First-principles data

| Formula | Symmetry | System | Method | Remark | Result |
|---|---|---|---|---|---|
| a-Ga₂O₃:F_i | - | site of a twofold-coordinated fluoride anion at charge -1, F–Ga distances of 2.01 and 2.02 Å, Fermi energy at the conduction band edge, with respect to ½F₂ | HSE06 (relaxed in HSE06) | a learned potential made the glass; not checked against measurements; one site in one model | formation energy in charge state -1 -3.93 eV |
| diamond cubic Si | - | interstitial iron atom (Feᵢ), charge +1, spin 3/2, about C3v symmetry, nucleus: Si with 4 Si at 2.33 to 2.39 Å and 1 Fe at 2.47 Å, 2.47 Å from the atom with the most spin | DD-PBE0 on HSE06 geometries | - | spin-up minus spin-down electron count in the atom's Voronoi cell 0.029 electrons |
| amorphous InGaZnO₄ with 6.9 OH groups/nm² | - | - | r²SCAN ΔSCF on r²SCAN+rVV10 geometries | its lab check passed, but had no case like this; one small patch, and a learned potential made the glass; the surface is metastable, as it has a lower form; its calibration, in a metal, may not carry over | BE(In 3d5/2) relative to E_vac for interior atoms ~5 Å beneath the surface (single-line experimental calibration) 448.97 eV; BE(Ga 2p3/2) relative to E_vac for interior atoms ~5 Å beneath the surface (single-line experimental calibration) 1121.72 eV; BE(Zn 2p3/2) relative to E_vac for interior atoms ~5 Å beneath the surface (single-line experimental calibration) 1025.85 eV |
| unpassivated, adsorbate-free Si(001) surface, 2×1 | - | reaction H2O(g) → OH* + H* (dissociative adsorption; OH goes to the Si atom and H to the Ge atom) at the two atoms of one dimer (bare Si and bare Ge), A = 2.36 nm² per surface cell | transition-state theory on r²SCAN+rVV10 | this method missed its lab check on barriers | log10 of the gas-surface reaction rate in s⁻¹ per free site at a reactant gas pressure of 1 Torr and 600 °C 4.8; log10 of the gas-surface reaction rate in s⁻¹ per free site at a reactant gas pressure of 1 Torr and 800 °C 4.4; log10 of the gas-surface reaction rate in s⁻¹ per free site at a reactant gas pressure of 1 Torr and 1000 °C 4.1; log k (base 10, s⁻¹) referenced to the adsorbed state, T = 400 °C 9.6; log k (base 10, s⁻¹) referenced to the adsorbed state, T = 600 °C 10.3; log k (base 10, s⁻¹) referenced to the adsorbed state, T = 800 °C 10.7 |
| one Bi atom on free-standing graphene with a divacancy rebuilt as three pentagons and three heptagons | - | where it lands | r²SCAN+rVV10 | - | Q_B(Bi) 0.43 e; nearest-neighbor Bi–C distance 2.41 Å |
| t-ZrO₂ (P42/nmc) with 3.12% N on the anion sites and 1.56% compensating O vacancies (per O site) | - | epitaxially constrained to the polar phase's +2% biaxially strained (111) plane, in its own most stable orientation, Zr₃₂O₆₁N₂ cell | PBEsol | not checked against measurements; the tetragonal cell is distorted, and is tetragonal only on average | average high-frequency dielectric constant ε_∞ 5.60 |
| Rh | #225 | freestanding 0.43-nm-diameter nanowire oriented along the [100] direction, 4 atoms per period | r²SCAN | magnetic here, unlike the bulk, perhaps spuriously | density of states at the Fermi level 1.32 states/(eV atom) |
| CH₃CH₂C* on the Si-terminated hexagonal MoSi₂(10-11) surface | - | - | RPBE//rev-vdW-DF2 | the same calculation in rev-vdW-DF2 missed its lab check | ΔE_f [CH₄(g)/H₂(g) reference] 3.17 eV |
| thermal ALD of Ru on Ru(0001) from Ru(cymene)(chd), then HI, then H2 | - | doses: 10 Pa for 2 s then 100 Pa for 10 s then 100 Pa for 10 s, with 5 s purges, chd: 1,3-cyclohexadiene, cymene: p-cymene | a mean-field microkinetic model on optB88-vdW//rev-vdW-DF2 (worse than guessing on published processes) | this model missed its lab check; the model has no sink for the precursor's carbon, so any that stays limits growth; no growth of Ru, with solid C favoured; that may be false, as this functional puts deposition too far uphill | net growth per cycle of ruthenium at a deposition temperature of 300 °C 0.0086 atoms/nm² |
| N(Si)2(Ga) dangling-bond defect near the interfaces of Si₃N₄ with the polar faces of GaN | - | 1.3 Å into the amorphous Si3N4 from interface 1, the Ga face, (0001), of GaN against Si3N4, total charge 0, reaction: N• + H2 → N-H + H | LC-ωPBE | one path at one site in one model; the start was held apart, and is no minimum; the H2 is bound to the site; the released atom ends up bonded, not free; not checked against measurements | energy difference between final and initial states, E_f − E_i -0.72 eV |
| a free-standing (111) film of 5 cation layers cut from polar orthorhombic (Pca21) Hf0.5Zr0.5O2 | - | polar axis c, Hf and Zr in alternate planes, with 1 HCl taken up on each face per 45 Å² cell | r²SCAN+rVV10 | not checked against measurements | avg. bond length (cation layer no. 1 from the +P surface) 2.134 Å; avg. bond length (cation layer no. 2 from the +P surface) 2.132 Å; avg. bond length (cation layer no. 3 from the +P surface) 2.128 Å; avg. bond length (cation layer no. 4 from the +P surface) 2.128 Å; avg. bond length (cation layer no. 5 from the +P surface) 2.140 Å |
| 1L-NbOI₂ (NbOI₂-type) | - | at +2% strain along the metal-oxygen chain axis with the other axis held, uniform polarization reversal at fixed lattice | PBEsol | not checked against measurements | switching barrier 31.75 meV per 8-atom cell |